First-principles data

compound; space group; theory; remark; net magnetic moment μ [μ_B/atom]
Cr2Rh3; #139; r²SCAN; -; 0.0
Li5GaGe2O8; #9; HSE06; -; 0.0
Mg2(PO4)Cl; Pna21; r2SCAN+rVV10; -; 0.0
Fe5Ga; #12; r²SCAN; -; 2.1
Sc23Al40AsO96; #21; r²SCAN; -; 0.0
YBiMgSe4; P2/m; r2SCAN+rVV10; -; 0.0
stannite Ag2ZnSiSe4; I-42m; r2SCAN+rVV10; -; 0.0
BaGe3O4; #190; r²SCAN; -; 0.0
NaBaSn; #44; r2SCAN+rVV10; -; 0.0
GdSeI; #59; r²SCAN; -; 0.0
TaNb5C6; #12; r²SCAN; -; 0.0
CuCdVO4; #63; r2SCANh; -; 0.0
Na2Ni3O5; C2/m; r2SCAN+U+rVV10; the magnetic order is undecided; 0.4
Cd4Te3Se; #215; r2SCAN+rVV10; -; 0.0
YTaGe; #129; PBEsol; -; 0.2
Zr5Al3; I4/mcm; r²SCAN; the magnetic order is undecided; 0.3